Crystal; Space group; System; Theory; Calculated band gap [eV]; experiment
V3Ni; Pm-3n; -; r2SCAN meta-GGA; 0.00; band gap = 0 eV (A15, a metal, no gap)
VPd7; I4/mmm; -; r2SCAN meta-GGA; 0.00; -
ScTiSnN; P63mc; (10-10) surface, 13.7 Å film; HSEsol; 0.00; -
Cs2BiF6; Fm-3m; (111)-oriented surface, slab thickness = 16.1 Å; r²SCAN+SOC; 0.00; -
Co4Hf2SiGe3; Amm2; -; HISS+SOC; 0.00; -
Ti3TaSn2; P-3m1; (10-10)-oriented surface, slab thickness = 16.1 Å; DFT (PBEsol); 0.00; -
Sc2GaAlN4; C2/m; (010)-oriented surface, slab thickness = 7.7 Å; HSE06 hybrid DFT; 2.08; -
Ba3SiCl2; Immm; (100)-oriented surface, slab thickness = 9.4 Å; r2SCAN meta-GGA; 0.21; -
Ca2PN3; Cmce; (001)-oriented surface, slab thickness = 5.6 Å; HSE06 hybrid DFT; 3.14; -
SrPdIn4; P21/m; -; OFR2; 0.00; -
Sc8AgGa2; C2/m; (110) surface, 4.4 Å film; HSE12; 0.00; -
Ni5Ge; Cmme; (110)-oriented surface, slab thickness = 4.0 Å; PBEsol+DMFT; 0.00; -
ordered Mg0.5Zn0.5Te; Pnma; (100)-oriented surface, slab thickness = 11.2 Å; HLE16; 1.95; -
NbNiAl2; P4/mmm; (110) surface, 6.0 Å film; r2SCAN meta-GGA; 0.00; -
Au4In2Sb; R-3m; (11-20)-oriented surface, slab thickness = 3.6 Å; HSE06 hybrid DFT; 0.00; -
ordered Cd0.5Hg0.5S; I-42d; -; HSE06 hybrid DFT; 1.21; -
Sc4SiGeO10; I-4m2; -; mBJ; 4.22; -
Ta3V3Rh2; R32; (10-10) surface, 10.0 Å film; HSE06 hybrid DFT; 0.00; -
KAuS2; P4/mbm; -; HSE06 hybrid DFT; 2.15; -
Pb3SnTe2Se2; C2/m; -; evGW@r²SCAN; 0.44; -
CoPd2; C2/m; -; PBEsol+DMFT; 0.00; -
Ti2MoAl; P4/mmm; (110)-oriented surface, slab thickness = 11.4 Å; HSEsol+SOC; 0.00; -
PdCu2Al; F-43m; (110) surface, 8.3 Å film; TM; 0.00; -
YSc2InN; P4/mmm; -; DFT-LDA; 0.00; -